Simulation summary

| formula | symmetry | case | method | remark | highest spin moment of any atom [μ_B] | measured |
|---|---|---|---|---|---|---|
| Ca2MnBr6 | C2/m, no. 12 | - | r²SCAN+rVV10 | - | 4.623 | - |
| CaFeO2Cl | C2/m | - | HSE03 | not the ground state | 4.033 | - |
| Sr3ScCrO6 | R-3c, no. 167 | - | rSCAN | not the ground state | 2.770 | - |
| Li4IrO4 | I4/m | (110) surface, 10.1 Å film | PBEsol | not the ground state; doubtful: two programs disagree under PBEsol | 1.349 | - |
| YSeO3F | P21/c, no. 14 | H_O (3-fold site), 1 in 12 | HSE06 | doubtful: the result may have an error that comes from the set-up or the analysis | 0.190 | - |
| CuAlF6 | R-3 | (11-20) surface, 7.3 Å film | r2SCAN | - | 1.200 | - |
| LiFeCl4 | I-4, no. 82 | (100) surface, 8.4 Å film | LDA | - | 3.740 | - |
| Cu2FeAlO4 | P-3m1, no. 164 | (11-20) surface, 5.6 Å film | r2SCAN | - | 3.968 | - |
| BaCoTaO5 | C2/c, no. 15 | (010) surface, 9.5 Å film | r2SCAN | - | 3.056 | - |
| K2MgC2O6 | R-3m, no. 166 | neutral H_i, 33-atom cell | PBEsol | doubtful: the result may have an error that comes from the set-up or the analysis | 0.235 | - |
| LaAlGeO5 | C2/c, no. 15 | neutral V_Al, 48-atom cell | r2SCAN | - | 0.667 | - |
| gadolinium pyrosilicate (Gd2Si2O7) | P21/c, no. 14 | - | SOGGA | - | 6.786 | - |
| manganese gallate (MnGa2O4) | I-4, no. 82 | - | LDA+U | - | 4.614 | MnGa2O4 (cubic, Fd-3m): ordered moment 3.6 μB (for Mn, 4.2 K) |
| ordered K0.5Na0.5RuO3 | C2/c, no. 15 | Ba_K, 1 in 4 | PBEsol | not the ground state | 0.422 | - |
| hexagonal HoH3O3 | - | - | r2SCAN | - | 3.891 | - |
| double perovskite La2NiTiO6 | - | (010) surface, 8.3 Å film | optPBE-vdW | - | 1.523 | - |
| zircon scandium vanadate | - | Ge_O, 1 in 24 | r2SCAN | doubtful: two programs disagree under PBEsol | 0.858 | - |
| GdLuO3 | Pnma, no. 62 | (001) surface, 8.4 Å film | PBEsol | - | 6.867 | - |
| Co2Pt2Ni3 | C2/m, no. 12 | (100) surface, 12.0 Å film | HSE06 | doubtful: the cells may be in different spin or electronic states, so their differences needn't come from the stated change | 2.379 | - |
| Sr2FeAsO6 | I4/m, no. 87 | - | PBEsol | not the ground state | 3.833 | - |
| VPt2S3Se3 | Cm, no. 8 | 2D form, 2 layers | rev-vdW-DF2 | doubtful: the smearing may have much effect on the result | 1.126 | - |
| BaSr2Fe2O6 | I4/mmm | (101) surface, 3.8 Å film | r2SCAN | not the ground state | 3.740 | - |
| K2RuBr6 | C2/m, no. 12 | - | r2SCAN | - | 1.516 | - |
| La3Y2LuO9 | P3m1, no. 156 | N_O (next to 2 La, 1 Lu and 1 Y), 11.1% N | TASK | doubtful: differences from other cells or methods may come from unequal k-meshes, smearings or other settings | 0.599 | - |
| cubic copper(I) nitride | - | Cr_Cu, 8.33% Cr | r²SCAN+SOC | doubtful: differences from other cells or methods may come from unequal k-meshes, smearings or other settings | 3.949 | - |
| GdNbO4 | P2/c | - | PBEsol | - | 6.783 | - |
| SrAgCrTe3 | P21/m | (001) surface, 9.4 Å film | BEEF-vdW | - | 3.392 | - |
| LiMnPO5 | P-1, no. 2 | neutral V_Mn (site 2 of 2), 32-atom cell | r2SCAN | doubtful | 2.505 | - |
| Ba2LaNbO6 | C2/m, no. 12 | Ir_Nb, 1 in 4 | r2SCAN | doubtful: two programs disagree under PBEsol | 0.986 | - |
| Ga7P4As3 | Cm, no. 8 | neutral V_Ga (site 6 of 7), 42-atom cell | LDA | - | 0.099 | - |
| TiV2MoO10 | P4, no. 75 | neutral Vac_O (next to 1 Mo), 28-atom cell | HSE06 | doubtful: differences from other cells or methods may come from unequal k-meshes, smearings or other settings | 1.017 | - |
| La2FeSnO6 | R-3, no. 148 | (11-20) surface, 5.8 Å film | HSE06 | not the ground state | 4.019 | - |